Q: What does HSE06 on r2SCAN geometries give for an O atom (bonded to 1 In, 1 Ga and 2 Zn; to 1 In, 1 Ga and 1 Zn without the defect; 3.99 Å from the defect) at interstitial H (charge -1; as a hydroxyl; nearest metals Zn at 2.3 Å, Ga at 2.5 Å, In at 2.7 Å, In at 3.0 Å and Ga at 3.1 Å) in amorphous multicomponent oxide with In, Ga and Zn cations in a mole ratio of 2:3:1 (remark: such values missed their lab check; a learned potential made the glass; it may ionize in a larger cell; metals trap two of the electrons, and in HSE06 such forms are almost never as stable as charge +1; includes a lasting rearrangement of the glass; the sign means little, as η is near 1)?
A: The quadrupole coupling C_Q of ¹⁷O is 2.92 MHz.

Q: What does HSE06 on r2SCAN geometries give for an O atom (bonded to 3 Ga; 2.62 Å from the defect) at interstitial H (charge -1; as a hydroxyl; nearest metals Ga at 2.3 Å, Ga at 2.5 Å, Ga at 2.6 Å, Ga at 2.7 Å and Ga at 2.7 Å) in a-InGaO (In:Ga = 1:5) (remark: such values missed their lab check; a learned potential made the glass; metals trap two of the electrons, and in HSE06 such forms are almost never as stable as charge +1; includes a lasting rearrangement of the glass)?
A: The quadrupole coupling C_Q of ¹⁷O is 7.52 MHz.

Q: What does r2SCAN meta-GGA give for an O atom (bonded to 1 Ga and 2 Zn; 3.44 Å from the defect) at an O vacancy with one H 3.1 Å away (charge -1; as H on metal; the missing O was bonded to 2 Ga and 1 Zn; the metals nearest to the vacant site are In at 1.8 Å, Zn at 2.1 Å, Ga at 2.7 Å, In at 3.0 Å and Ga at 3.1 Å) in amorphous In-Ga-Zn oxide (In:Ga:Zn = 1:1:2) (remark: such values missed their lab check; a learned potential made the glass; it may ionize in a larger cell; metals trap two of the electrons, and in HSE06 such forms are almost never as stable as charge +1)?
A: The quadrupole coupling C_Q of ¹⁷O is 5.54 MHz and the field-gradient asymmetry η is 0.35.

Q: What does r2SCAN meta-GGA give for an O atom (bonded to 2 In and 1 Ga; 3.73 Å from the defect) at an O vacancy (charge +2; the missing O was bonded to 1 Ga and 2 Zn; nearest metals Zn at 2.2 Å, Ga at 2.7 Å, Zn at 2.8 Å, Zn at 3.0 Å and Ga at 3.5 Å) in non-crystalline InGaZnO4 formed by cooling at 3 kelvin per picosecond (remark: such values missed their lab check; a learned potential made the glass; includes a lasting rearrangement of the glass)?
A: The quadrupole coupling C_Q of ¹⁷O is 4.49 MHz and the field-gradient asymmetry η is 0.53.

Q: What does LAK on r2SCAN geometries give for an O atom (bonded to 4 In; 3.90 Å from the defect) at interstitial H (charge +1; as a hydroxyl; nearest metals In at 2.3 Å, In at 2.5 Å, In at 2.8 Å, In at 2.8 Å and In at 2.8 Å) in a-InGaO (In:Ga = 2:1) (remark: such values missed their lab check; a learned potential made the glass)?
A: The quadrupole coupling C_Q of ¹⁷O is -3.28 MHz.

Q: What does r2SCAN meta-GGA give for an O atom (bonded to 3 Ga and 1 Zn at 1.87 to 2.27 Å) in amorphous Ga-Zn oxide (Ga:Zn = 1:1) (defect-free, quenched sample 4) (remark: such values missed their lab check; a learned potential made the glass)?
A: The quadrupole coupling C_Q of ¹⁷O is 3.09 MHz and the field-gradient asymmetry η is 0.36.

Q: What does r2SCAN meta-GGA give for an O atom (bonded to 2 In and 1 Ga; 3.11 Å from the defect) (the higher in coupling of 2 such) at an O vacancy (charge +2; the missing O was bonded to 3 In; nearest metals In at 2.3 Å, In at 2.5 Å, In at 2.8 Å, In at 3.0 Å and In at 3.1 Å) in amorphous multicomponent oxide with In, Ga and Zn cations in a mole ratio of 4:1:1 (remark: such values missed their lab check; a learned potential made the glass)?
A: The quadrupole coupling C_Q of ¹⁷O is 5.74 MHz and the field-gradient asymmetry η is 0.16.

Task: estimate the HSE06 on r2SCAN geometries result for an O atom (bonded to 2 Ga and 1 Zn at 1.85 to 1.92 Å) in amorphous Ga-Zn oxide (Ga:Zn = 5:1) (defect-free, quenched sample 4) (remark: such values missed their lab check; a learned potential made the glass).
Answer: quadrupole coupling C_Q of ¹⁷O 4.91 MHz

Q: What does r2SCAN meta-GGA give for an O atom (bonded to 3 In and 1 Zn; 3.89 Å from the defect) at an O vacancy with one H 2.9 Å away (charge -1; as H on metal; the missing O was bonded to 2 In, 1 Ga and 1 Zn; the metals nearest to the vacant site are Ga at 1.6 Å, In at 1.9 Å, Zn at 2.3 Å, In at 2.3 Å and Zn at 3.0 Å) in amorphous multicomponent oxide with In, Ga and Zn cations in a mole ratio of 2:1:1 (remark: such values missed their lab check; a learned potential made the glass; it may ionize in a larger cell; metals trap two of the electrons, and in HSE06 such forms are almost never as stable as charge +1)?
A: The quadrupole coupling C_Q of ¹⁷O is -1.52 MHz and the field-gradient asymmetry η is 0.74.

Q: What does LAK on r2SCAN geometries give for an O atom (bonded to 4 Zn; 3.06 Å from the defect) at an O vacancy holding one H (charge -1; as H on metal; the missing O was bonded to 4 Zn; nearest metals Zn at 1.6 Å, Zn at 1.8 Å, Zn at 1.8 Å, Zn at 2.5 Å and Zn at 3.4 Å) in a-GaZnO (Ga:Zn = 1:5) (remark: such values missed their lab check; a learned potential made the glass; metals trap two of the electrons, and in HSE06 such forms are almost never as stable as charge +1; the sign means little, as η is near 1)?
A: The quadrupole coupling C_Q of ¹⁷O is 2.96 MHz.

Task: estimate the HSE06 on r2SCAN geometries result for an O atom (bonded to 3 Ga; 1.64 Å from the defect) at an O vacancy (charge +2; the missing O was bonded to 3 Ga; nearest metals Ga at 1.6 Å, Ga at 2.1 Å, Ga at 2.2 Å, Ga at 3.1 Å and Ga at 3.3 Å) in amorphous Ga2O3 (remark: such values missed their lab check; a learned potential made the glass; includes a lasting rearrangement of the glass).
Answer: quadrupole coupling C_Q of ¹⁷O 4.38 MHz

Q: What does HSE06 on r2SCAN geometries give for an O atom (bonded to 1 In and 2 Ga at 1.83 to 2.27 Å) in amorphous multicomponent oxide with In, Ga and Zn cations in a mole ratio of 1:4:1 (quenched structure 5, no defects) (remark: such values missed their lab check; a learned potential made the glass)?
A: The quadrupole coupling C_Q of ¹⁷O is 5.65 MHz.

Q: What does r2SCAN meta-GGA give for an O atom (bonded to 3 In; 2.65 Å from the defect) at interstitial H (charge -1; as a hydroxyl; nearest metals In at 2.3 Å, In at 2.4 Å, In at 2.7 Å, In at 2.9 Å and In at 2.9 Å) in a-InGaO (In:Ga = 3:1) (remark: such values missed their lab check; a learned potential made the glass; metals trap two of the electrons, and in HSE06 such forms are almost never as stable as charge +1)?
A: The quadrupole coupling C_Q of ¹⁷O is 3.58 MHz and the field-gradient asymmetry η is 0.54.

Task: estimate the LAK on r2SCAN geometries result for an O atom (bonded to 3 Zn; 3.90 Å from the defect) at interstitial H (charge +1; as a hydroxyl; nearest metals Zn at 2.4 Å, Zn at 2.4 Å, Zn at 2.6 Å, Ga at 2.8 Å and Zn at 2.8 Å) in amorphous multicomponent oxide with In, Ga and Zn cations in a mole ratio of 1:3:6 (remark: such values missed their lab check; a learned potential made the glass; includes a lasting rearrangement of the glass).
Answer: quadrupole coupling C_Q of ¹⁷O 3.35 MHz

Task: estimate the HSE06 on r2SCAN geometries result for an O atom (bonded to 1 Ga and 2 Zn; 3.43 Å from the defect) at interstitial H (charge -1; as H on metal; nearest metals Zn at 1.7 Å, Ga at 1.7 Å, Ga at 2.7 Å, Zn at 2.8 Å and Zn at 3.1 Å) in a-GaZnO (Ga:Zn = 1:2) (remark: such values missed their lab check; a learned potential made the glass; usually not the lowest form at this charge; the sign means little, as η is near 1).
Answer: quadrupole coupling C_Q of ¹⁷O 3.06 MHz

Task: estimate the LAK on r2SCAN geometries result for an O atom (bonded to 3 Ga; 3.46 Å from the defect) at interstitial H (charge -1; as a hydroxyl; nearest metals Ga at 2.4 Å, Zn at 2.5 Å, Zn at 2.7 Å, Ga at 3.2 Å and Ga at 3.2 Å) in a-GaZnO (Ga:Zn = 2:1) (remark: such values missed their lab check; a learned potential made the glass; metals trap two of the electrons).
Answer: quadrupole coupling C_Q of ¹⁷O 4.91 MHz